Calculated properties

Q: What does GGA-PBEsol give for Ag_Si in silica (SiO2) in P6322 (on 1 of 12 sublattice sites)?
A: The lattice constant a is 5.072 Å, the lattice constant c is 8.792 Å and the change in volume per atom is 1.982 %.

Q: What does GGA-PBEsol give for As_Ge (site 4 of 5) in ordered Sn0.375Ge0.625 in Pmc21 (x_As = 5%)?
A: The lattice constant a is 4.272 Å, the lattice constant b is 7.363 Å, the lattice constant c is 13.87 Å, the mean distance from the doped site to its 4 nearest neighbours is 2.606 Å and the change in volume per atom is 0.491 %.

Task: estimate the GGA-PBE result for Sb substituting for Se in PbSnSSe in Pmm2 (1 in 8).
Answer: lattice constant a 4.270 Å, lattice constant b 5.995 Å, lattice constant c 4.468 Å, mean distance from the doped site to its 6 nearest neighbours 3.101 Å and change in volume per atom 1.177 %

As measured, Cr3Si (Pm-3n) has a = 4.555 Å (A15).
Q: What does GGA-PBE give for A15 trichromium silicide?
A: The lattice constant a is 4.512 Å.

Q: What does GGA-PBE give for Si_As in ordered Al0.75In0.25As in P-43m (on 1 of 16 sublattice sites)?
A: The lattice constant a is 5.839 Å, the mean distance from the doped site to its 4 nearest neighbours is 2.481 Å and the change in volume per atom is 0.051 %.

Q: What does r²SCAN give for Sb_Te in frohbergite (iron ditelluride) (on 1 of 16 sublattice sites)?
A: The lattice constant a is 5.279 Å, the lattice constant b is 6.243 Å, the lattice constant c is 3.839 Å, the mean distance from the doped site to its 3 nearest neighbours is 2.579 Å and the change in volume per atom is -0.482 %.

Task: estimate the GGA-PBEsol result for a sheet of Hf2Zr2Se4Te3S.
Answer: lattice constant a 7.514 Å, lattice constant b 13.03 Å, mean distance to the nearest neighbour 2.666 Å, height between the outermost atoms 3.430 Å and mean distance from Zr to its 6 nearest neighbours 2.748 Å

Q: What does GGA-PBEsol give for TiCrH in Amm2?
A: The lattice constant a is 3.995 Å, the lattice constant b is 3.172 Å, the lattice constant c is 4.611 Å, the density is 5.733 g/cm³, the mean distance to the nearest neighbour is 1.824 Å and the shortest distance between two atoms is 1.696 Å.

Q: What does GGA-PBE give for Ga_Ge (site 2 of 2) in ordered Mg0.5Zn0.5GeO3 in R3 (x_Ga = 25%)?
A: The lattice constant a is 5.047 Å, the lattice constant c is 14.00 Å, the mean distance from the doped site to its 6 nearest neighbours is 2.002 Å and the change in volume per atom is 0.750 %.

Task: estimate the DFT-LDA result for ordered In0.5Al0.5P0.25As0.75 in R3m.
Answer: lattice constant a 4.084 Å and lattice constant c 40.00 Å

Q: What does GGA-PBEsol give for In substituting for Sn in Si3Ge2Sn in P3m1 (1 in 4)?
A: The lattice constant a is 3.988 Å, the lattice constant c is 10.00 Å, the mean distance from the doped site to its 4 nearest neighbours is 2.555 Å and the change in volume per atom is -0.394 %.

Q: What does GGA-PBEsol give for NbWGe2Si2 in Cm?
A: The lattice constant a is 8.793 Å, the lattice constant b is 3.283 Å, the lattice constant c is 6.567 Å, the density is 9.025 g/cm³, the mean distance to the nearest neighbour is 2.663 Å and the β of the conventional cell is 111.8 °.

Q: What does r²SCAN give for N_As (site 5 of 6) in ordered In0.875Ga0.125As in Pmm2 (on 1 of 16 sublattice sites)?
A: The lattice constant a is 4.236 Å, the lattice constant b is 8.506 Å, the lattice constant c is 11.88 Å, the mean distance from the doped site to its 4 nearest neighbours is 2.186 Å and the change in volume per atom is -3.568 %.

Task: estimate the r²SCAN result for Cl_S (site 3 of 5) in ordered CdS0.625Se0.375 in P3m1 (on 1 of 15 sublattice sites).
Answer: lattice constant a 4.243 Å, lattice constant c 27.68 Å, mean distance from the doped site to its 4 nearest neighbours 2.798 Å and change in volume per atom 1.264 %

Q: What does GGA-PBE give for Mg_Cu in stannite copper manganese tin sulfide (x_Mg = 12.5%)?
A: The lattice constant a is 5.548 Å, the lattice constant c is 10.95 Å, the mean distance from the doped site to its 4 nearest neighbours is 2.457 Å and the change in volume per atom is 1.843 %.

Task: estimate the r2SCAN+D3(BJ) result for ordered MoS1.5Te0.5 in P3m1.
Answer: lattice constant a 3.254 Å and lattice constant c 12.74 Å

Task: estimate the GGA-PBEsol result for Ga_Al in 2H-copper aluminum oxide (doped at 1 in 8, biaxially strained by -1% in the (0001) plane).
Answer: lattice constant a 2.821 Å, lattice constant c 11.36 Å, mean distance from the doped site to its 6 nearest neighbours 1.953 Å and change in volume per atom 0.370 %

Q: What does GGA-PBEsol give for NbRu2Ti in Fm-3m?
A: The lattice constant a is 6.187 Å, the density is 9.619 g/cm³, the mean distance to the nearest neighbour is 2.679 Å and the shortest distance between two atoms is 2.679 Å.

Task: estimate the GGA-PBE result for Al_Si in ordered TiSi0.5Ge0.5 in Pmmm (x_Al = 12.5%).
Answer: lattice constant a 3.693 Å, lattice constant b 3.815 Å, lattice constant c 4.399 Å, mean distance from the doped site to its 12 nearest neighbours 2.810 Å and change in volume per atom 0.282 %

Q: What does GGA-PBE give for substitutional vanadium on the zirconium site in ZrNbCN in P4/mmm (x_V = 25%)?
A: The lattice constant a is 3.181 Å, the lattice constant c is 4.476 Å, the mean distance from the doped site to its 6 nearest neighbours is 2.181 Å and the change in volume per atom is -3.999 %.

Q: What does GGA-PBE give for Mo_Nb (site 1 of 2) in ordered Ta0.5Nb0.5P in Cm (x_Mo = 16.7%)?
A: The lattice constant a is 11.85 Å, the lattice constant b is 3.332 Å, the lattice constant c is 6.670 Å, the mean distance from the doped site to its 6 nearest neighbours is 2.511 Å and the change in volume per atom is -0.878 %.

Q: What does r²SCAN give for HfTa2C3 in P-3m1?
A: The lattice constant a is 3.196 Å and the lattice constant c is 7.817 Å.

Task: estimate the GGA-PBE result for Ga substituting for Ge in GeSi4C5 in P3m1 (1 in 4).
Answer: lattice constant a 3.131 Å, lattice constant c 12.88 Å, mean distance from the doped site to its 4 nearest neighbours 2.020 Å and change in volume per atom 0.289 %

Experiment gives WN (hexagonal, P-6m2) a density of 15940 kg/m³.
Task: estimate the GGA-PBE result for tungsten mononitride (WN) in P63mc.
Answer: lattice constant a 2.916 Å, lattice constant c 6.445 Å, density 13.84 g/cm³, mean distance to the nearest neighbour 2.000 Å and shortest distance between two atoms 2.000 Å

Q: What does GGA-PBEsol give for Al3GaSb3Bi in Pmm2?
A: The lattice constant a is 4.382 Å, the lattice constant b is 8.767 Å and the lattice constant c is 6.172 Å.

Q: What does GGA-PBEsol give for Ge_Si (10-fold site) in pentatantalum trisilicide (Ta5Si3) in Fmmm (on 1 of 12 sublattice sites)?
A: The lattice constant a is 9.203 Å, the lattice constant b is 9.212 Å, the lattice constant c is 11.82 Å, the mean distance from the doped site to its 10 nearest neighbours is 2.776 Å and the change in volume per atom is 0.326 %.

Q: What does GGA-PBEsol give for HfNiSi2 in Pmn21?
A: The lattice constant a is 3.837 Å, the lattice constant b is 5.615 Å, the lattice constant c is 5.120 Å, the density is 8.831 g/cm³, the mean distance to the nearest neighbour is 2.438 Å and the shortest distance between two atoms is 2.351 Å.

Task: estimate the r²SCAN result for SnSiGeO6 in P1.
Answer: lattice constant a 4.881 Å, lattice constant b 5.184 Å and lattice constant c 5.748 Å

Q: What does GGA-PBEsol give for zirconium nitride (ZrN) in Immm (+3% biaxial strain in the (110) plane)?
A: The lattice constant a is 3.153 Å, the lattice constant b is 3.315 Å and the lattice constant c is 4.689 Å.

Q: What does GGA-PBEsol give for N substituting for O (site 3 of 6) in Hf3ZrO8 in Pmm2 (6.25% N)?
A: The lattice constant a is 3.573 Å, the lattice constant b is 7.237 Å, the lattice constant c is 5.131 Å, the mean distance from the doped site to its 2 nearest neighbours is 2.078 Å and the change in volume per atom is 0.611 %.

Q: What does GGA-PBEsol give for F substituting for O (site 2 of 3) in Li3CrO4 in Pmn21 (6.25% F)?
A: The lattice constant a is 6.289 Å, the lattice constant b is 5.438 Å, the lattice constant c is 4.871 Å, the mean distance from the doped site to its nearest neighbour is 1.906 Å and the change in volume per atom is 0.098 %.

Task: estimate the PBE+D3(BJ) result for Al_Sn in PbSnI4 in R-3m (on 1 of 4 sublattice sites).
Answer: lattice constant a 4.469 Å, lattice constant c 41.90 Å, mean distance from the doped site to its 6 nearest neighbours 2.969 Å and change in volume per atom -2.084 %